First-principles data

Within r2SCAN meta-GGA, monoclinic VSrNaO4 (space group P21/c) is found to have a volume per atom of 14.3 A^3/atom.
Within r2SCAN meta-GGA, rhombohedral SnBi2Te4 (space group R-3m) is found to have a volume per atom of 35.0 A^3/atom.